DFT results

Compound  Symmetry  System  Theory  Result
TbPbSn₂  P4/mmm, tetragonal  (212) slab  r2SCAN+rVV10  specific surface energy 0.67 J m-2
GeAs₄Se₈  F-43m, cubic  -  HSE06  calculated lowest direct bandgap 1.49 eV
SmPN₂  Pmmn, orthorhombic  -  PBEsol, with HSE06's band energies  ρ_acoustic/ρ_total for holes, to the nearest 5% 5 %; hole transport relaxation time τh 14 fs; μp along the axis of maximum hole mobility, from full matrix elements 71 cm2/V·s; magnitude of the thermoelectric power α for hole doping of 10¹⁸ cm⁻³ within that model 490 uV/K; HSE06 valence-band density-of-states mass 1.48 mₑ; μ(m*_DOS/m0)^(3/2) for holes 64 cm2/V·s
HfTiNb₂C₂N₂  P4/mmm, tetragonal  -  PBEsol  volume 10.8 Å3/atom
Li₅V₄N₈  P1, triclinic  -  PBEsol  elastic shear modulus 45 GPa; Young modulus 114 GPa
As4S4  P21/c  -  HSE06+D3  net magnetic moment μ 0.00 Bohr magnetons per atom
Re₃H  Immm, orthorhombic  -  rev-vdW-DF2  net magnetic moment μ 0.00 Bohr magnetons per atom
Sr₃LaTiNb₃O₁₂  R-3m, rhombohedral  -  r2SCAN, from the optical spectrum  free-carrier plasma frequency ωp 4.11 eV